Within WC, gamma-titanium aluminide (P4/mmm, No. 123) is found to have an electronic density of states near the Fermi level (within about 0.2 eV) of 0.911 states/eV per atom and an average Fermi velocity of 3.667 10⁵ m/s.

VI2 (vanadium diiodide) (P-3m1, No. 164) was studied in LDA, where its atomic volume equals 29.9 A^3/atom.

Pb2Hf2P3Cl3 (P-6m2, No. 187) was studied in PET-MAD-S 1.6 (machine-learned potential) (remark: without LO-TO splitting), where its highest Γ-point phonon frequency equals 321 1/cm.

A nanosheet of WS2 (tungsten disulfide) (lattice parameters set to WSe2 values) was studied in Stillinger-Weber (force field) (remark: without LO-TO splitting), where its highest Γ-point phonon frequency equals 486 1/cm.